When Ga4SbP3 (P63mc) is calculated with GGA-PBEsol, the mean atomic volume is 21.9 A^3/atom.